First-principles data

With RPBE-D3//r2SCAN+rVV10, we obtain for Zr(NEtMe)4 adsorbed on Si(100)-(2×1), with one Cl on each dimer atom (coverage 0.42 per nm², intact) (remark: not checked against measurements; the gap nearly closes, so it's sensitive to the cell and method) an energy of adsorption, negative when adsorption is favorable of -0.60 eV.
With r2SCAN+rVV10, we obtain for restructured pre-fluorinated wurtzite ZnO(10$\bar{1}$0) carrying F, following adsorption of 3.0 HF nm⁻² (1.34 nm² cell) (remark: a rebuilt layer, which a real surface needn't reach) a mean QTAIM (Bader) atomic charge of added H bonded to 1 O of 0.61 e and a d_H-O (avg.), added H bound to 1 O of 0.971 Å.
With RPBE//rev-vdW-DF2, we obtain for CH$_3$CHCH$_2$* on Ni(111) (remark: the same calculation in rev-vdW-DF2 missed its lab check) an E$_{ad}$ (negative = bound) of -0.05 eV and a formation energy (reference species: CH$_4$(g), H$_2$(g)) of 2.99 eV.
With RPBE//rev-vdW-DF2, we obtain for the reaction CH2CHC(O)CHCHC* → CH2CHC(O)CHCC* + H* on Rh(211) an activation energy (E$_a$) relative to the adsorbed reactant state of 0.69 eV.
Calculations on the reaction Si-H* + SiH4 → Si-SiH3* + H2 on Si0.5Ge0.5(100)-(2×1), with one H on each dimer atom (1.22 nm² cell, gas at 10 Pa) with transition-state theory on r2SCAN+rVV10 (remark: this method missed its lab check on sticking probabilities; one random arrangement of the alloy; other bonds change too; with estimated vibrations) yield a log10 of the net rate per site in s⁻¹ at 150 °C, ignoring competing reactions of -23.0, a log10 of the net rate per site in s⁻¹ at 250 °C, ignoring competing reactions of -18.1, a log10 of the net rate per site in s⁻¹ at 350 °C, ignoring competing reactions of -14.7 and a log10 of the net rate per site in s⁻¹ at 450 °C, ignoring competing reactions of -12.3.
Calculations on polar orthorhombic (Pca21) Hf$_{0.5}$Zr$_{0.5}$O$_2$ with La on 6.25% of the cation sites and compensating vacancies on 1.56% of the O sites ((111) film at +2% biaxial strain, one quasi-random Hf15Zr15La2O63 cell, single domain, axis 1 the long one and 3 along the polarization as counted from fluorite) with r2SCAN meta-GGA (remark: not checked against measurements) yield an e33 of -1.60 C/m2, an e31 of -3.47 C/m2, an e32 of -2.44 C/m2, an e15 of -0.55 C/m2 and an e24 of 0.61 C/m2.
Calculations on an O atom (neighbours Ga at 1.84 Å (which has 4 O), In at 2.13 Å (6 O), In at 2.27 Å (6 O); 3.88 Å from the defect) at an O vacancy holding one H (charge +1; as H on metal; the missing O was bonded to 1 In, 1 Ga and 1 Zn; nearest metals Ga at 1.8 Å, Zn at 2.0 Å, In at 2.5 Å, Zn at 3.3 Å and In at 3.8 Å) in amorphous In-Ga-Zn-O (In:Ga:Zn = 5:1:6) with LAK ΔSCF on r2SCAN geometries (remark: not checked against measurements; a learned potential made the glass; without the cell's charged background, about 0.2 eV higher per unit of positive charge) yield a ΔE$_B$(O 1s) with respect to the pristine-film O average of 0.16 eV.
Calculations on the gas-phase reaction H2O + SiH(OSiH3)3 → H2 + Si(OH)(OSiH3)3 (second reactant: a molecular model of a hydride; surface modeled: silica) with r2SCAN-D4//ωB97X-D3(BJ) (remark: not checked against measurements) yield a Δ$_r$H(298 K) of -114.0 kJ mol⁻¹.